DFT results

r2SCAN+rVV10//rev-vdW-DF2 run on MoCl2* → MoCl* + Cl* on Mo(110) with 7.1 × 10¹⁴ Cl atoms/cm² present beforehand, supercell area of 1.12 nm² (remark: the same calculation in rev-vdW-DF2 missed its lab check on clean surfaces' barriers; the saddle has no imaginary mode on a rigid slab; the layer rearranges into a higher form than its reference, and a lower one may exist) finished: energy of the transition state less that on the clean surface, both relative to the gas = 2.00 eV
ωB97M(2)//PBE0-D3(BJ) run on gas-phase reaction AlH2(NEtMe) → AlH2 + NEtMe (remark: not checked against measurements) finished: bond dissociation enthalpy at 298 K = 403.0 kJ/mol
r2SCAN-D4/SMD//B3LYP-D4 with no outer waters and a literature proton hydration energy run on aqueous half-reaction [Cu(C2O4)(H2O)4] + e⁻ ⇌ [Cu(C2O4)(H2O)]⁻ + 3 H2O, ligand, in any protonation state: oxalate (remark: the same calculation in ωB97M-V/SMD missed its lab check; the method's mean absolute error on like measurements is 0.26 V) finished: standard reduction potential vs SHE = -0.22 V
DFT-LDA run on anatase cell of 8 TiO2 units with 2 La and 1 W occupying Ti positions, lowest-energy config. found, stress σ = 0, s.g. P1, ideal anatase axes a ≤ b (remark: not checked against measurements; the anatase cell is probably only metastable; the anatase cell is partly reconstructed) finished: lattice constant a = 3.762 Å, lattice constant b = 3.870 Å, lattice constant c = 10.744 Å, volume per formula unit = 38.42 Å³, largest deviation of a cell angle from 90° = 10.1 degrees
ωB97M-V//PBE0-D3(BJ) run on gas-phase reaction GeH3(vinyl) → GeH3 + vinyl (remark: not checked against measurements) finished: bond dissociation enthalpy at 298 K = 354.3 kJ/mol, Gibbs energy of reaction at 298 K and 1 bar = 305 kJ/mol, Gibbs energy of reaction at 500 K and 1 bar = 272 kJ/mol, Gibbs energy of reaction at 700 K and 1 bar = 239 kJ/mol
HSE06 hybrid DFT run on HfSiO4 in I41/amd, N on O's site, charge +2, spin 1/2, about C1 symmetry, nucleus: O with 1 Si at 1.60 Å and 2 Hf at 2.14 to 2.31 Å, 2.8 Å from the atom with the most spin (remark: a lower, rearranged state exists) finished: isotropic ¹⁷O hyperfine coupling a = -3.66 MHz, axial ¹⁷O hyperfine coupling b (A∥ = a + 2b) = -4.61 MHz, quadrupole coupling eQVzz/h of ¹⁷O = -2.82 MHz, field-gradient asymmetry η = 0.81, net spin on the atom (in its Voronoi cell) = 0.024 electrons, net s spin on the atom (in its PAW sphere) = 0.001 electrons
r2SCAN+rVV10 run on β-Si3N4(0001) with 6.0 NH2/nm² and 6.0 NH/nm², band of the N-H stretch of weakly hydrogen-bonded NH bonded to two Si (one mode per cell) at the reacting site before the step N-HfCl3* + NH3 → N-HfCl2(NH2)* + HCl (earlier: HfCl4 binds at N-H and loses Cl as HCl), 1.5 nm² surface cell (remark: not checked against measurements) finished: infrared intensity (per cell, field normal to the surface) = 12 km/mol
r2SCAN meta-GGA run on amorphous InGaZnO4 (cooled at 3 K/ps), O atom (bonded to 3 In and 1 Ga; 2.74 Å from the defect) at interstitial H (charge +1; as a hydroxyl; nearest metals Ga at 2.3 Å, In at 2.5 Å, In at 2.8 Å, In at 3.1 Å and Zn at 3.2 Å) (remark: not checked against measurements; a learned potential made the glass; without the cell's charged background, about 0.2 eV higher per unit of positive charge; with the core hole its sign may differ) finished: initial-state O 1s binding-energy shift (relative to its element's mean in the defect-free film) = 0.49 eV, initial-state O 1s binding-energy shift (relative to the same atom without the defect) = -0.03 eV